AlN (aluminium nitride), palladium dopant on an aluminum site, neutral, 3 unpaired electrons; DFT (r2SCAN); off-centre shift of palladium relative to the lattice site: 0.00 Å
gaseous GeClBr3, name: tribromochlorogermane; ωB97X-D3(BJ); Hirshfeld atomic charge of Ge: 0.35 e; Hirshfeld atomic charge of Cl: -0.11 e; Hirshfeld charge on each Br atom: -0.08 e
gaseous Si(NMe2)3(OH); PBE0-D3(BJ); electric dipole moment: 1.22 D; HOMO level: -5.99 eV; calculated HOMO–LUMO gap: 5.70 eV; vibrational zero-point energy: 692.0 kJ/mol; S°_298: 524 J/(mol K); harmonic wavenumber of the most intense infrared absorption: 1028 cm⁻¹
process ZrCl2(NH2)(g) + e⁻ → ZrCl(NH2)(g) + Cl⁺(g) + 2e⁻; CCSD(T)//ωB97X-D3(BJ) (remark: not checked against measurements; a ground state's spin is unsure); thermochemical threshold at 0 K: 18.37 eV
ZnInGaO4 (IGZO) (R3m), magnesium interstitial defect, ordered model, charge +2, no free-carrier scattering, 1e20 defects/cm³, averaged over directions; PBEsol (partly with r2SCAN force constants) + T-matrix and Boltzmann transport (remark: the same calculation in r2SCAN missed its lab check on dopants that give free carriers; the defect's scattering is probably a little low; the real, disordered material conducts heat much less well; probably a little high, from the phonon mesh); lattice thermal conductivity reduction at 300 K: 21 %; increase in thermal resistivity at 300 K: 11 m K/kW
non-crystalline Al2O3 with 7.2 surface OH groups per square nanometer, inhibitor layer of pyridine (bound by pyridine → pyridine*), 1.11 nm² cell; r2SCAN+rVV10 (remark: this method missed its lab check on layers' densities and losses; one more molecule would fit; one patch of a glass that a learned potential made; the slab has a lower form); stepwise reaction energy per added molecule for a coverage increase from 0 to 0.9 molecules/nm²: -1.46 eV; stepwise reaction energy per added molecule for a coverage increase from 0.9 to 1.8 molecules/nm²: -0.91 eV
free-standing HfO2 slab (parent phase: tetragonal P42/nmc, orientation: (101), cation layers: 5), indexed on a 3.6 × 3.6 × 5.2 Å cell, with 4 HF taken up on each face per 45 Å² cell; LDA on r2SCAN+rVV10 geometries (remark: not checked against measurements; it may have no barrier to the lower form; only metastable); surface energy σ (mean of both faces, relative to the crystal and free HF at 0 K): -1.1 J m⁻²; relative energy ΔE taking the bulk m-phase (P21/c) and isolated HF at 0 K as zero: -206.3 meV per cation; reaction energy per HF taken up by the bare film (negative if exothermic): -1.833 eV
body-centered tetragonal indium metal; RPBE; a-axis lattice constant: 3.403 Å; cell length c: 4.973 Å; vs lab value: a = 4.598 Å (tetragonal, 298 K, face-centred cell)
gas-phase ion-pair formation e⁻ + InMe2(OSiH3) → InMe2⁺ + SiH3O⁻ + e⁻; PBE0-D3(BJ)//ωB97X-D3(BJ) (remark: not checked against measurements); thermochemical threshold at 0 K: 6.87 eV
H-passivated Si(100)-2×1 surface made up of H–Si–Si–H dimers, band of the Hf-N stretch of N bonded to two C and Hf (mixed with the rock of CH3 bonded to C; skeletal bend at N bonded to two C and Hf; 3 modes per cell) at the reacting site after the step Si-H* + Hf(NEtMe)4 → Si-Hf(NEtMe)3* + HNEtMe, 1.2 nm² cell; r2SCAN+rVV10 (remark: the product may have lower forms); intensity-weighted mean harmonic frequency: 580 cm⁻¹; harmonic wavenumber with deuterium substituted for hydrogen: 504 cm⁻¹
the reaction CCHCHCHC* → CHCHCHC* + C* on Ir(111); r2SCAN+rVV10//rev-vdW-DF2 (remark: the same calculation in rev-vdW-DF2 missed its lab check); activation energy from the adsorbed reactant: 1.64 eV
loss of one H atom from adsorbed HCOO to the Rh(111) surface, leaving CO2* and H*; harmonic transition-state theory on optB88-vdW//rev-vdW-DF2 (remark: the same calculation in rev-vdW-DF2 missed its lab check on barriers); log10(kf/s⁻¹) at 200 °C: 3.9; log10(kf/s⁻¹) at 300 °C: 5.5; log10(kf/s⁻¹) at 400 °C: 6.7; base-10 logarithm of the per-site reverse rate constant in s⁻¹ at 300 °C and unit coverages: 3.8